Within r2SCAN+rVV10, Rb$_2$IrBr$_4$F$_2$ (No. 139) is found to have a computed smallest direct gap of 0.42 eV.
Within HSE06 hybrid DFT, potassium tetraamidozincate (No. 2) is found to have a computed smallest direct gap of 3.53 eV and a computed band gap in the presence of spin-orbit coupling of 3.53 eV.